{"formula": "Mg2PSb3Si2", "sg": "C2", "xc": "PBEsol+D3(BJ)", "formation enthalpy [eV atom⁻¹]": -0.04}
{"formula": "Al3GaSb2Bi2", "sg": "Fmm2", "xc": "MS0", "formation enthalpy [eV atom⁻¹]": -0.09}
{"formula": "Se3SiZn", "sg": "R-3", "xc": "PBEsol", "formation enthalpy [eV atom⁻¹]": -0.38}
{"formula": "In3SbTe2", "sg": "Immm", "xc": "PBEsol", "formation enthalpy [eV atom⁻¹]": -0.22}
{"formula": "Au4BiIn2Sb2Sn3", "sg": "I-42m", "xc": "MACE-MPA-0 (machine-learned potential)", "formation enthalpy [eV atom⁻¹]": -0.12}
{"formula": "AgAuCa2", "sg": "Amm2", "xc": "rSCAN", "formation enthalpy [eV atom⁻¹]": -0.58}
{"formula": "AgLi2PS2Se2", "sg": "Fmm2", "xc": "SevenNet-0 (machine-learned potential)", "formation enthalpy [eV atom⁻¹]": -0.62}
{"formula": "KCdSb", "sg": "P63/mmc", "xc": "HSE06", "formation enthalpy [eV atom⁻¹]": -0.46}
{"formula": "Ca3Cl2IIn3S3", "sg": "Cm", "xc": "LAK", "remark": "doubtful: it includes the strain energy of another functional's geometry", "formation enthalpy [eV atom⁻¹]": -1.73}
{"formula": "CdHgTe5Zn3", "sg": "R3m", "xc": "PET-OMAD-S (machine-learned potential)", "formation enthalpy [eV atom⁻¹]": -0.32}
{"formula": "Ga3Pt2Sr", "sg": "P6/mmm", "xc": "HSE06", "formation enthalpy [eV atom⁻¹]": -0.76}
{"formula": "CdHg2Se3", "sg": "P3m1", "xc": "PET-OMAD-S (machine-learned potential)", "formation enthalpy [eV atom⁻¹]": -0.32}
{"formula": "AlInS6Zn3", "sg": "R3m", "xc": "PET-OMAD-S+D3(BJ) (machine-learned potential)", "formation enthalpy [eV atom⁻¹]": -0.83}
{"formula": "Ca2H8PdPt", "sg": "C2/m", "xc": "TPSS", "formation enthalpy [eV atom⁻¹]": -0.36}
{"formula": "As2Cd3O8", "sg": "P-1", "xc": "LDA", "remark": "doubtful: it includes the strain energy of another functional's geometry", "formation enthalpy [eV atom⁻¹]": -1.31, "expt.": "As2Cd3O8 (phase not stated): formation enthalpy -1934.3 kJ/mol (298.15 K)"}
{"formula": "Al3Cu2PtRh2", "sg": "Cmm2", "xc": "HSE06", "formation enthalpy [eV atom⁻¹]": -0.70}